Computed values

Al4SiO8 (C2/m) by DD-RSH-CAM → computed electronic band gap 8.89 eV; vs observed: Al4SiO8 (mullite, Pbam): band gap 7.7 eV (single crystal, 2:1-mullite)
AgZnGaTe3 (C2221, #20) by HSE06 → computed electronic band gap 1.37 eV
NbSbO5 (C2/c, #15) by r2SCAN+rVV10 → computed electronic band gap 2.77 eV
Cs2RbAg3P2 (R-3m, #166) by HSE06 → computed electronic band gap 2.10 eV